| crystal | symmetry | case | method | remark | result | measured |
|---|---|---|---|---|---|---|
| Zn5MgAs4 | #111 | - | PET-OMAD-S (machine-learned potential) | - | lowest q = 0 optical phonon frequency ν_opt (minus sign if imaginary) -58.18 cm^-1 | - |
| MoVTi2Si4 | #25 | - | PET-OMAD-S (machine-learned potential) | doubtful: it relaxed to a cell whose proportions differ from the given one's by over 8% | lowest q = 0 optical phonon frequency ν_opt (minus sign if imaginary) 140.3 cm^-1 | - |
| TiSiO4 | #65 | - | PBEsol+U | - | lowest q = 0 optical phonon frequency ν_opt (minus sign if imaginary) 150.8 cm^-1 | - |
| Cd2Hg2Se3Te | Pm | - | PBEsol | - | lowest q = 0 optical phonon frequency ν_opt (minus sign if imaginary) 15.99 cm^-1 | - |
| AlFe | #221 | +2.4% (001) biaxial strain | MEAM (force field) | - | lowest q = 0 optical phonon frequency ν_opt (minus sign if imaginary) 231.4 cm^-1 | - |
| wurtzite SnC | - | - | PBEsol | - | lowest q = 0 optical phonon frequency ν_opt (minus sign if imaginary) 97.63 cm^-1 | - |
| AlGa4InP6 | #146 | +1% (0001) biaxial strain | PBEsol | - | lowest q = 0 optical phonon frequency ν_opt (minus sign if imaginary) 68.96 cm^-1 | - |
| ZrPbO3 | #99 | +1.5% (001) biaxial strain | MACE-MPA-0 (machine-learned potential) | - | lowest q = 0 optical phonon frequency ν_opt (minus sign if imaginary) -70.78 cm^-1 | - |
| SnSb | P4/mmm | -0.75% uniaxial strain along [110] | PBE | - | lowest q = 0 optical phonon frequency ν_opt (minus sign if imaginary) 20.84 cm^-1 | - |
| BeGeP2 | I-42d | - | PET-OMat-S (machine-learned potential) | - | lowest q = 0 optical phonon frequency ν_opt (minus sign if imaginary) 135.9 cm^-1 | - |
| VHf2TaC2 | #8 | - | PET-OMAD-S (machine-learned potential) | - | lowest q = 0 optical phonon frequency ν_opt (minus sign if imaginary) 113.9 cm^-1 | - |
| SnLi2N2 | #164 | - | PBE | - | lowest q = 0 optical phonon frequency ν_opt (minus sign if imaginary) 240.1 cm^-1; ⟨ε∞⟩ 6.404; long-wavelength index of refraction (isotropic average) 2.531; birefringence Δn (ne − no) -0.320 | - |
| Na6NP | #187 | - | PET-MAD-S 1.6 (machine-learned potential) | - | lowest q = 0 optical phonon frequency ν_opt (minus sign if imaginary) 54.22 cm^-1 | - |
| GeZrO3 | #38 | constrained to the GeSnO3 lattice | PBE | - | lowest q = 0 optical phonon frequency ν_opt (minus sign if imaginary) -229.2 cm^-1 | - |
| Pb2BaS3 | #164 | - | PET-OMat-S (machine-learned potential) | - | lowest q = 0 optical phonon frequency ν_opt (minus sign if imaginary) 30.68 cm^-1 | - |
| CrLuO3 | #167 | - | PBE | - | lowest q = 0 optical phonon frequency ν_opt (minus sign if imaginary) -127.9 cm^-1 | - |
| Ge3Si | #115 | +4.5% shear deformation between [100] and [001] | GFN1-xTB (tight binding) | - | lowest q = 0 optical phonon frequency ν_opt (minus sign if imaginary) 69.99 cm^-1 | - |
| Ag2AuPd | #25 | - | PET-MAD-S 1.6 (machine-learned potential) | - | lowest q = 0 optical phonon frequency ν_opt (minus sign if imaginary) 60.90 cm^-1 | - |
| CuSbI4 | #10 | - | vdW-DF2 | - | lowest q = 0 optical phonon frequency ν_opt (minus sign if imaginary) 12.06 cm^-1 | - |
| calcite-type ScBO3 | - | at 1.5 gigapascals | PBE | - | lowest q = 0 optical phonon frequency ν_opt (minus sign if imaginary) 180.7 cm^-1; ⟨ε∞⟩ 3.907 | - |
| Au2O3Cl | #166 | - | SevenNet-0 (machine-learned potential) | - | lowest q = 0 optical phonon frequency ν_opt (minus sign if imaginary) 49.18 cm^-1 | - |
| HfO2 | #137 | uniaxial ε_[001] = +1%, ε⊥ = 0 | PBE | - | lowest q = 0 optical phonon frequency ν_opt (minus sign if imaginary) 24.96 cm^-1; ⟨ε∞⟩ 5.003 | unstrained HfO2 (phase not stated): electronic permittivity = 4 (refractive index squared) |
| InBP2 | #115 | - | r2SCAN | - | lowest q = 0 optical phonon frequency ν_opt (minus sign if imaginary) 128.9 cm^-1 | - |
| GeSiO4 | #216 | at 5 gigapascals | r2SCAN | - | lowest q = 0 optical phonon frequency ν_opt (minus sign if imaginary) -171.6 cm^-1 | - |